Formula  Symmetry  System  Method  Remark  Result  experiment
Ga4PAs2Sb  P-4m2  -  DFT (r2SCAN)  -  calculated widest gap near the Fermi level 0.728 eV; calculated gap between filled and empty levels 0.728 eV  -
Sr2Pd4PSb3  P-4m2  -  hybrid DFT (HSE06)  -  density of states within about 0.4 eV of the Fermi level 0.397 states/eV per atom  -
V$_{2}$TiBaO$_{8}$  P$\bar{3}$m1  (10$\bar{1}$0)-oriented surface, slab thickness = 4.8 Å  GW (G0W0@r2SCAN)  -  calculated smallest direct gap 2.014 eV  -
AlCuAg$_{2}$Sc$_{4}$  R$\bar{3}$m  Zn-on-Ag substitution (ZnAg), substituted fraction x = 1/8  r2SCAN+D3(BJ)+SOC  doubtful: it includes the strain energy of another functional's geometry  substitution energy -0.42 eV  -
ScSrSb  P4/nmm  (100)-oriented surface, slab thickness = 9.0 Å  MGGAC  doubtful: the gap is so narrow that the bands may be crossed or inverted  calculated smallest direct gap 0.090 eV  -
Sc4AsTe4  C2/m  neutral Te vacancy (5-fold site), 27-atom cell  DFT (PBEsol)  -  density of states within about 0.4 eV of the Fermi level 0.450 states/eV per atom  -
TlSe-type In$_{0.5}$Ga$_{0.5}$Te  I4/mcm  C-on-Ga substitution (CGa), substituted fraction x = 1/8  PET-OMat-S (machine-learned potential)  -  substitution energy 4.28 eV  -
Hf2Zr2TiSe10  Cm  sheet, 1 layer  HSE06+D3  -  calculated band gap 0.96 eV  -
PtRh$_{2}$Ir  R$\bar{3}$m  (11$\bar{2}$0)-oriented surface, slab thickness = 8.1 Å  MS0  -  density of states within about 0.2 eV of the Fermi level 1.411 states/eV per atom  -
Ga3AlTeSe3  P3m1  Sb substituting for Te (next to 3 Al), 1 in 6  SevenNet-l3i5+D3(BJ) (machine-learned potential)  -  substitution energy 1.03 eV  -
SrSbS$_{2}$I  P2$_{1}$/m  (010)-oriented surface, slab thickness = 10.5 Å  hybrid DFT (HSE06)  -  electron affinity 3.17 eV  -
Sr$_{2}$Ba$_{2}$Sb$_{2}$O  I4/mmm  Bi-on-Sb substitution (BiSb), substituted fraction x = 1/10  hybrid DFT (HSE06)  -  calculated widest gap near the Fermi level 1.126 eV; calculated gap between filled and empty levels 1.126 eV  -
NiPd  C2/m  (001)-oriented surface, slab thickness = 17.3 Å  WC  doubtful: it includes the strain energy of another functional's geometry  surface energy 2.18 J/m2  -
Sc$_{4}$YN$_{5}$  R$\bar{3}$m  C-on-N substitution (CN) (site 1 of 3), substituted fraction x = 1/15  DFT (LDA)  doubtful: the moment doesn't fit the electron count, so bands are partly filled on this k-mesh  net spin moment of the cell 0.686 μB; largest spin moment on one atom 0.344 μB  -
Al$_{3}$Ga$_{4}$ZnSr$_{2}$  P$\bar{4}$m2  neutral Ga vacancy (VGa) (site 3 of 3), 30-atom host supercell, chemical potentials taken from the elemental phases  DFT (PBEsol)  -  formation energy 1.63 eV  -
Al$_{4}$Ni$_{2}$PtRu  P4mm  neutral Al vacancy (VAl) (next to 6 Al, 4 Ni and 4 Pt), cell size N$_{atoms}$ = 32  DFT (PBEsol)  -  density of states within about 0.4 eV of the Fermi level 0.404 states/eV per atom  -
Al$_{4}$Cu$_{3}$Pt$_{2}$  P2/m  neutral Cu vacancy (VCu) (next to 5 Al, 2 Cu and 3 Pt), cell size N$_{atoms}$ = 36  HISS  -  density of states within about 0.4 eV of the Fermi level 0.283 states/eV per atom  -
Sc3In2AlN6  P-3m1  -  DD-RSH-CAM  -  calculated widest gap near the Fermi level 2.990 eV; calculated gap between filled and empty levels 2.990 eV  -
Mo$_{4}$Ta$_{5}$  I4/mmm  (101)-oriented surface, slab thickness = 12.1 Å  DFT (r2SCAN)  -  density of states within about 0.2 eV of the Fermi level 0.803 states/eV per atom  -
ordered Cd$_{0.8}$Hg$_{0.2}$S$_{0.6}$Te$_{0.4}$  Cm  -  hybrid DFT (HSE06)  -  shortest distance between two atoms 2.557 Å  -
tantalum diboride (TaB$_{2}$)  I4$_{1}$/amd  (100)-oriented surface, slab thickness = 4.8 Å  r2SCAN+rVV10  -  work function 5.31 eV  TaB2 (P6/mmm): work function 4.09 eV (298 K)
LaYS3  P21/m  As substituting for S (5-fold site), 1 in 24  TASK  -  net spin moment of the cell 1 μB  -
Mn$_{3}$V$_{2}$Ta  P4/mmm  neutral vanadium vacancy ($\mathrm{Vac_{V}}$), 24-atom host supercell, chemical potentials taken from the elemental phases  DFT (r2SCAN)  doubtful  formation energy 2.88 eV  -
In$_{2}$Pd$_{4}$Ti$_{3}$  P$\bar{3}$m1  -  DFT (PBEsol)  without LO-TO splitting  highest zone-center phonon 231 cm-1  -
AlGaSSe$_{2}$  Cc  (010)-oriented surface, slab thickness = 23.0 Å  rMS-RPBEl  -  calculated smallest direct gap 2.417 eV  -
ordered Hf$_{3}$In$_{0.5}$Al$_{0.5}$  P4/mmm  Cd-on-Al substitution (CdAl), substituted fraction x = 1/4  DFT (r2SCAN)  -  density of states within about 0.4 eV of the Fermi level 0.781 states/eV per atom  -
ordered Hf$_{0.5}$Zr$_{0.5}$TiMnRu  P$\bar{4}$m2  -  DFT (PBEsol)  -  magnetic moment 0.06 μB/atom  -
CoRu$_{5}$  P$\bar{3}$m1  Cu-on-Co substitution (CuCo), 12.5% Cu doping  DFT (PBEsol)  -  density of states within about 0.4 eV of the Fermi level 0.943 states/eV per atom; spin polarisation near the Fermi level -6.25 %; net spin moment of the cell 7.373 μB; largest spin moment on one atom 1.153 μB  -
ordered Rb$_{1.5}$K$_{0.5}$AgSb  Pm  Na-on-K substitution (NaK), substituted fraction x = 1/4  optB88-vdW  doubtful: it includes the strain energy of another functional's geometry  substitution energy 0.37 eV  -
Y$_{25}$Sb$_{5}$Se$_{18}$Cl$_{2}$  C2  near pair  DFT (LDA)  -  density of states within about 0.4 eV of the Fermi level 0.506 states/eV per atom  -
Pt$_{3}$CaSi  I4mm  (100)-oriented surface, slab thickness = 6.0 Å  hybrid DFT (HSE06)  -  work function 4.12 eV  -
CuAg$_{3}$F$_{8}$  R$\bar{3}$m  neutral Cu antisite on the Ag site (CuAg), cell size N$_{atoms}$ = 24  r2SCAN+rVV10  -  net spin moment of the cell 0.000 μB; largest spin moment on one atom 1.090 μB  -